Simulation summary

1. amorphous InGaZnO4, O atom (neighbours Ga at 1.82 Å (which has 3 O), Ga at 1.83 Å (4 O), In at 2.17 Å (6 O); 2.75 Å from the defect) at an O vacancy (charge +1; the missing O was bonded to 1 Ga and 3 Zn; nearest metals Ga at 1.6 Å, Zn at 2.0 Å, Zn at 2.7 Å, Zn at 2.8 Å and Ga at 3.6 Å): LAK on r2SCAN geometries (remark: not checked against measurements; a learned potential made the glass; this form is never the stable one in HSE06) isotropic hyperfine interaction constant of the ¹⁷O nucleus -31.4 MHz, smallest-magnitude ¹⁷O A-tensor principal component -19.8 MHz, principal value of A(¹⁷O) with the second-largest magnitude -20.1 MHz, principal value of A(¹⁷O) with the largest magnitude -54.5 MHz